{"compound": "Ti2Ru2Co2ZnAl", "space_group": "P-4m2, no. 115", "method": "r2SCAN+rVV10", "formation energy [eV/atom]": -0.53}
{"compound": "InAl5PAs5", "space_group": "P3m1, no. 156", "method": "r2SCAN+D3(BJ)", "atomic volume [A^3/atom]": 23.0}
{"compound": "TiGeSe", "space_group": "P4/nmm, no. 129", "system": "+1% axial strain along [100] at fixed cross-section", "method": "DFT-PBEsol", "calculated energy gap [eV]": 0.00}
{"compound": "HfTe", "space_group": "P4/nmm, no. 129", "method": "r2SCAN+D3(BJ)", "density of states within about 0.2 eV of the Fermi energy [states/eV per atom]": 0.551, "Fermi velocity averaged over the Fermi surface [10⁵ m/s]": 3.357}